Simulation summary

crystal, case, method, remark, ⁶⁷Zn C_Q [MHz]
low-density a-InGaZnO4 (ρ = 5.53 g/cm³), "Zn atom (bonded to 4 O; 3.03 Å from the defect) at an O vacancy holding one H (charge -1; as H on metal; the missing O was bonded to 1 In, 2 Ga and 1 Zn; nearest metals Ga at 1.8 Å, In at 2.5 Å, Ga at 2.5 Å, Zn at 2.7 Å and Zn at 2.9 Å)", HSE06 on r²SCAN geometries, "such values missed their lab check; a learned potential made the glass; it may ionize in a larger cell; metals trap two of the electrons, and in HSE06 such forms are almost never as stable as charge +1; includes a lasting rearrangement of the glass", -23.4